Calculated properties

Calculations on Au$_{4}$Sr$_{3}$Ba$_{5}$ [Cm] with rVV10 (remark: doubtful: it includes the strain energy of another functional's geometry) yield an energy of mixing from Ba2Au and Sr2Au in the P-3m1 structure of 2.711 meV/atom.